| Formula | Case | Theory | Minimum principal value of the onsite force-constant tensor Φ_ii of the arsenic atom [eV/Å²] | on-site force constant of As along the intermediate principal axis [eV/Å²] | on-site force constant of As along the stiffest direction [eV/Å²] |
|---|---|---|---|---|---|
| cassiterite (SnO2) | As_Sn, defect charge of +1 | DFT (PBEsol) | 21.4 | 23.4 | 31.3 |
| 4H-SiC | As_C, 4H, C(h) site, q = +1 | r2SCAN meta-GGA | 26.6 | 27.1 | 27.1 |